Na2UO9P2 (Pna21) / DFT (r2SCAN) / calculated Eg^dir (with SOC) 2.36 eV
SnTi3 (Pm-3m) / DFT (r2SCAN) / imaginary part of the interband dielectric function at 0.5 eV 44 / imaginary part of the interband dielectric function at 0.75 eV 42 / imaginary part of the interband dielectric function at 1 eV 42 / imaginary part of the interband dielectric function at 1.25 eV 29 / imaginary part of the interband dielectric function at 1.5 eV 20 / imaginary part of the interband dielectric function at 2 eV 20
Ni2MgLaGe2 (P-3m1) / DFT (r2SCAN) / average volume of lanthanum atoms by Bader partitioning 23.0 Å3 / average volume of magnesium atoms by Bader partitioning 5.2 Å3 / average volume of nickel atoms by Bader partitioning 16.7 Å3 / average volume of germanium atoms by Bader partitioning 22.1 Å3
YCu11Zn (C2/m) / DFT (r2SCAN) / formation energy from the elements -0.1 eV atom⁻¹
Ta2TiB2 (P4/mbm) / DFT (r2SCAN) / shortest B–B bond length 1.86 Å / NN Ta–B separation 2.43 Å / NN Ti–B separation 2.49 Å
Ga4MnCa (Pmma) / DFT (r2SCAN) / NN Mn–Ga separation 2.39 Å / NN Ca–Mn separation 2.99 Å
AgFrH2 (Fd-3m) / r2SCAN shifted to the HSE06 gap / refractive index n (λ → ∞) 2.18 / high-frequency dielectric constant ε∞ 4.74 / RI at 589 nm 2.30 / reciprocal dispersive power 12 / direct-transition absorption onset at α = 1 × 10⁴ cm⁻¹ 3.42 eV / calculated optical absorption onset relative to Eg 0.05 eV
Ag4PdLa5 (P4/mmm) / DFT (r2SCAN) / NN La–Pd separation 3.19 Å / NN La–Ag separation 3.28 Å
La2RuGe3 (Fmmm) / DFT (r2SCAN) / NN Ru–Ge separation 2.42 Å / NN La–Ru separation 3.23 Å / NN La–Ge separation 3.24 Å
Sc4GaSe2S (P2/m) / DFT (r2SCAN) / formation energy from the elements -1.6 eV atom⁻¹
ZrTiRh (Imma) / DFT (r2SCAN) / plasma energy ħω_p 3.32 eV / Fermi velocity vF (rms) 3.19 ×10⁵ m/s / ρλ 15.0 ×10⁻¹⁶ Ω m² / plasma frequency along the direction where it is lowest 3.23 eV / max. plasma freq. 3.47 eV / electrical resistivity times electron mean free path (ρ·λ) for transport along the best axis 13.7 ×10⁻¹⁶ Ω m²
Li2CdSiS4 (I-4) / DFT (r2SCAN) / electron effective mass for density of states calculations 0.39 m_0 / NC (300 K) 6.2e+18 per cm³ / ΔE to next CB 0.22 eV / hole effective mass mh* 2.0 m_0 / effective hole mass for density of states calculations 3.9 m_0 / valence-band effective DOS at 300 K 1.9e+20 per cm³